* Hg5CdSe3Te3 in P3m1: PET-OMAD-S (machine-learned potential) volume 31.6 Å3/atom